Computed values

compound, symmetry, method, shear modulus [GPa], Young's modulus (Y) [GPa], observed
rock salt aluminum nitride, -, r2SCAN+rVV10, 243, 565, "AlN (P63mc): shear modulus 126 GPa (ceramic, hot-pressed), Young's modulus 308 GPa (298 K)"
Cu2SiF8, C2/m, r2SCAN+U+rVV10, 25, 63, -
orthorhombic Ir2KO6Pt, Cmmm, PBEsol, 80, 212, -
orthorhombic In3LiMgP4, I222, r2SCAN+rVV10, 35, 89, -
tetragonal AlInMgSb4Sn, I-4, r2SCAN, 22, 57, -
hexagonal BiMn2Te, P-6m2, r2SCAN, 19, 51, -
ordered spinel lithium ferrite, -, r2SCAN, 73, 192, -
tetragonal Bi3Ga4Sb, I-42m, r2SCAN+rVV10, 27, 67, -